Calculated properties

| Crystal | Space group | System | Method | Remark | Result |
|---|---|---|---|---|---|
| monoclinic HfO2 | - | missing O atom paired with a Mg substitutional on Hf, charge -1, spin 1/2, on the O site with 3 Hf at a mean 2.08 Å, about C1 symmetry, nucleus: O with 2 Hf at 1.99 to 2.01 Å and 1 Mg at 2.11 Å, 3.63 Å from the atom with the most spin | HSE06 | - | ¹⁷O principal hyperfine coupling constant (smallest in magnitude) -10.4 MHz; ¹⁷O A-tensor eigenvalue of intermediate magnitude -10.4 MHz; oxygen-17 hyperfine interaction tensor eigenvalue farthest from zero -16.8 MHz; core-polarisation term of the isotropic ¹⁷O HFCC 1.47 MHz |
| wurtzite GaN | P63mc | Ge on Ga's site next to interstitial H, net spin 1 μB at charge +1 and 0 μB at charge 0, in a metastable form at charge +1 | HSE06 | one charge is never the lowest (negative U); the pair isn't bound at some charges | charge-state transition level (+/0) referenced to the VBM 1.29 eV; charge-state transition level (+/0) under the CBM 1.92 eV |
| Be/O co-substituted wurtzite Al0.67Sc0.33N (8.33% of cation sites Be, 8.33% of anion sites O) | - | stress-free, one quasi-random Al28Sc16Be4N44O4 cell, single domain | r²SCAN | not checked against measurements | elastic tensor component C11 279 GPa; elastic tensor component C12 131 GPa; elastic tensor component C13 113 GPa; elastic tensor component C33 199 GPa; elastic tensor component C44 95 GPa |
| amorphous In-Ga-Zn oxide (In:Ga:Zn = 1:1:2) | - | O atom (neighbours Zn at 1.98 Å (which has 3 O), In at 2.08 Å (6 O), In at 2.16 Å (6 O); 3.37 Å from the defect) at an O vacancy (charge 0; the missing O was bonded to 1 In and 2 Zn; nearest metals In at 1.8 Å, Zn at 1.8 Å, Zn at 2.2 Å, Zn at 2.8 Å and In at 3.4 Å) | HSE06 ΔSCF on r²SCAN geometries | not checked against measurements; a learned potential made the glass | O 1s core-level binding energy shift relative to the O average in the defect-free film -1.13 eV |
| TiAl | P4/mmm | F hopping between interstitial positions, in the slowest direction, within the (001) plane | r²SCAN+rVV10 + harmonic transition-state theory on rescaled r²SCAN geometries and vibrations | not checked against measurements; run without spin, though r2SCAN would give the crystal moments | log10 of the diffusion coefficient in m²/s at 100 °C -16.2; log10 of the diffusion coefficient in m²/s at 400 °C -11.9; log10 of the diffusion coefficient in m²/s at 800 °C -9.9; diffusion Ea (local Arrhenius slope, 400 °C) 0.72 eV; common logarithm of the diffusion frequency factor D₀ in m²/s at 400 °C -6.5 |
| gaseous MoH2F⁺ | - | rearranged, cation of: fluorodihydridomolybdenum | ωB97M-V//ωB97X-D3(BJ) | - | spin multiplicity of the ground state 5 |
| reaction 2 Ru(chd)(CO)3(g) + 9 SiH2Cl2(g) → Ru2Si3(s) + 2 C6H6(g) + 6 SiHCl3(g) + 6 CO(g) + 8 H2(g) | - | chd: 1,3-cyclohexadiene | RPBE//rev-vdW-DF2 | this method missed its lab check, putting depositions too far uphill | ΔE_rxn (electronic) 1.32 eV; free energy change of the reaction at 200 °C, 1 bar of each gas -5.98 eV; free energy change of the reaction at 300 °C, 1 bar of each gas -7.29 eV; free energy change of the reaction at 400 °C, 1 bar of each gas -8.60 eV |
| clean amorphous Al2O3 surface | - | reaction Al* + CF3COOH(g) → Al(CF3COO)* + H* (on O) at a top Al atom (originally bonded to 3 O), 1.11 nm² cell | r²SCAN+rVV10 | not checked against measurements; one patch of a glass that a learned potential made | ΔE of ligand uptake -2.89 eV |
| cyclo[CH2CH2CH2CH2CHCH](ads) → cyclo[CH2CH2CH2CHCHCH](ads) + H(ads) over Al-terminated RuAl (100) | - | - | rev-vdW-DF2 | this method missed its lab check | barrier height from the adsorbed reactant to the transition state 0.77 eV; saddle-point energy with respect to the gaseous reactant -0.08 eV |
| bare W(110) | - | reaction [CH2O]* + Mo(NtBu)2(NMe2)2 → NMe2* + [CH2O]Mo(NtBu)2(NMe2)* (Mo(NtBu)2(NMe2)2 = bis(tert-butylimido)bis(dimethylamido)molybdenum) at a full inhibitor layer of trimethoxy(propyl)silane (bound by Si(nPr)(OMe)3 → SiC5H13O2* + CH2O* + ½ H2; 2.0 per nm²), 1.48 nm² cell, gas at 10 Pa | transition-state theory on r²SCAN+rVV10 | not checked against measurements; an unconfirmed saddle; with estimated vibrations | Arrhenius activation energy for reaction from the adsorbed state (250 °C) 2.34 eV; log₁₀ of the Arrhenius prefactor for the surface reaction starting from the adsorbed state, in s⁻¹, at 250 °C 9.3; common logarithm of the forward reaction rate coefficient (per second, from the adsorbed state) at 250 °C -13.3; log10 of the backward rate constant (s⁻¹) at 250 °C 7.7; log10 of the forward turnover frequency in s⁻¹ at 250 °C, neglecting the reverse reaction -21.3 |
| the gas-phase dissociative electron attachment e⁻ + Ga(iPr) → Ga + iPr⁻ | - | - | PBE0-D3(BJ)//ωB97X-D3(BJ) | not checked against measurements | thermochemical threshold at 0 K 2.54 eV |
| the reaction CH3I* → CH3* + I* on Al/Ir-terminated IrAl(110) | - | - | RPBE//rev-vdW-DF2 | not checked against measurements | energy change of the surface reaction, each species adsorbed on its own -0.98 eV |
| gaseous ZrCl(OMe)3 | - | name: chlorotrimethoxozirconium | ωB97M-V//ωB97X-D3(BJ) | not checked against measurements; the ion is at best metastable; a dipole-bound anion wouldn't show in this basis | AEA -0.02 eV |
| (010) surface of β-Ga2O3, hydroxylated with 5.8 terminal and 5.8 bridging OH groups per nm², following replacement of 2.9 of these groups per nm² with bromine atoms | - | 1.37 nm² cell | RPBE//r²SCAN+rVV10 | - | vacuum potential energy step change from the unmodified surface, relative to the deep-slab potential 0.89 eV |
| an isolated pair of neutral Li and Co atoms | - | lowest electronic state found | scalar-relativistic r²SCAN | - | highest occupied orbital eigenvalue εH at 1.3 Å -4.72 eV; highest occupied orbital eigenvalue εH at 1.4 Å -4.59 eV; highest occupied orbital eigenvalue εH at 1.5 Å -4.52 eV; highest occupied orbital eigenvalue εH at 1.6 Å -4.24 eV; highest occupied orbital eigenvalue εH at 1.8 Å -3.68 eV; highest occupied orbital eigenvalue εH at 2 Å -3.29 eV |
| gas-phase reaction Ti(OMe)3(OEt) → Ti(OH)(OMe)3 + C2H4 | - | - | transition-state theory on PBE0-D3(BJ) | not checked against measurements | log10(k∞/s⁻¹) at 200 °C -15.5; log10(k∞/s⁻¹) at 300 °C -10.3; log10(k∞/s⁻¹) at 400 °C -6.7 |
| Nb grown pseudomorphically on Ag(110) | - | 3 monolayers | r²SCAN+rVV10 | - | work function (WF) 3.65 eV; d_min(first layer–Ag_sub) 2.91 Å; net Bader charge per atom of the first layer 0.51 e; magnitude of the topmost atomic layer's Hirshfeld magnetic moment per atom (spin only) 0.37 Bohr magnetons; first moment of the top layer's d-projected DOS relative to EF 0.73 eV |
| gas-phase reaction SiCl4 + H2O → SiCl3(OH) + HCl | - | - | r²SCAN-D4//PBE0-D3(BJ) | - | reaction enthalpy change, ΔH_rxn (298 K) -21.3 kJ mol⁻¹ |
| gas-phase reaction Zr(NH2)(OMe)3 → Zr(NH2)(OMe)2 + OMe | - | - | ωB97M(2)//PBE0-D3(BJ) | not checked against measurements | reaction enthalpy for bond cleavage at 298 K 467.6 kJ mol⁻¹ |
| an In dangling bond (backed by two P and one O) near the interface of Al2O3 on In-terminated InP(001) | - | 0.5 Å into the InP from interface 1, the upper cation-terminated (001) face of InP against Al2O3, total charge 0, reaction: In• + H2 → In-H + H | RPBE | one path at one site in one model; the released atom ends up bonded, not free; not checked against measurements | Ea (forward) 1.27 eV |
| 2H-MoS2 | - | La substitutional on Mo | DD-RSH-CAM | the carriers may be the host's own; not converged with the cell's size; this method missed its lab check on levels | ZPL of the conduction-band-to-defect transition (initial charge state 0) 1.14 eV; Franck–Condon shift for electron capture at charge 0 0.02 eV; free-to-bound emission peak (radiative electron capture, initial q = 0) 1.12 eV; luminescence band width at 300 K for capture of an electron by the defect with charge 0 0.07 eV |
| the gas-phase dissociative ionization e⁻ + ZnMe(NCO) → Zn(NCO) + CH3⁺ + 2 e⁻ | - | - | CCSD(T)//ωB97X-D3(BJ) | not checked against measurements | thermochemical threshold at 0 K 13.22 eV |
| α-quartz SiO2 | P3221 | vacancy of O, net spin 1 μB at charge +1 and 0 μB at charge 0, in a metastable form at charge +1 | DD-r²SCAN | one charge is never the lowest (negative U); such values missed their lab check | vertical emission energy for radiative electron capture at charge state +1 4.82 eV; vertical electron photoionization energy of the defect in charge state 0 9.33 eV; vertical emission energy for radiative capture of a hole by the defect in charge state 0 1.25 eV; E_abs for hole photoemission to the valence band from q = +1 (vertical) 5.76 eV |
| cubic In2O3 | - | H at an interstitial site, in its lowest form at each charge | HSE06 | not checked against measurements | formation energy relative to the unstrained crystal at -1.5% hydrostatic volume strain, charge +1, Fermi energy at the valence band edge 59 meV; formation energy relative to the unstrained crystal at +1.5% hydrostatic volume strain, charge +1, Fermi energy at the valence band edge -58 meV; formation energy relative to the unstrained crystal at -2% biaxial strain in the (001) plane, most stable orientation, defect charge +1, Fermi energy at the valence band edge 52 meV; formation energy relative to the unstrained crystal at +2% biaxial strain in the (001) plane, most stable orientation, defect charge +1, Fermi energy at the valence band edge -80 meV; strain-induced shift in formation energy for the lowest-energy defect orientation, uniaxial stress along [110], -1% strain, q = +1, EF = E_VBM 5 meV; strain-induced shift in formation energy for the lowest-energy defect orientation, uniaxial stress along [110], +1% strain, q = +1, EF = E_VBM -18 meV |